Simulation summary

Task: estimate the r2SCAN+D3(BJ)+SOC result for IrHfGe [Pnma].
Answer: electronic density of states near the Fermi level (within about 0.4 eV) 0.500 states/eV per atom